We ran DFT-PBE on LuGa3O6 in Cm and found that its formation energy is -2.17 eV atom⁻¹.
We ran DFT-PBEsol on CaGeS2 in R-3m and found that its formation energy is -1.19 eV atom⁻¹.